DFT results

Calculations on TiNb2Sn (P42/mmc) with DFT-r2SCAN yield a largest atomic magnetic moment of 0.72 μ_B, a Js of 0.20 T, a magnitude of the spin polarization at the Fermi level of 12 % and an energy by which FM order is favored over the best competing order of 8 meV per magnetic atom.
Calculations on Na3MgFe2(PO4)3 (C2/c) with r2SCAN+U yield a largest atomic magnetic moment of 3.43 μ_B, a Js of 0.00 T and an energy by which FM order is favored over the best competing order of -3.5 meV per magnetic atom.
Calculations on CuMg4O5 (I4/m) with r2SCAN+U+rVV10 yield a largest atomic magnetic moment of 0.73 μ_B, a Js of 0.00 T and an energy by which FM order is favored over the best competing order of -0.7 meV per magnetic atom.
With r2SCAN+U, we obtain for Mg2MnF6 (P42/mnm) (remark: the magnetic order is undecided) a largest atomic magnetic moment of 4.25 μ_B, a Js of 0.56 T and an energy by which FM order is favored over the best competing order of 0.0 meV per magnetic atom.